First-principles data

According to DFT-r2SCAN, Au1 Ta1 (space group P4/nmm) has a softest optical mode frequency at q = 0 (negative if unstable) of 86.80 cm-1. According to DFT-PBEsol, K2 Na2 O4 Sn1 (space group C2/m) (at the lattice parameters of K$_2$Na$_2$PbO$_4$) has a softest optical mode frequency at q = 0 (negative if unstable) of 83.54 cm-1.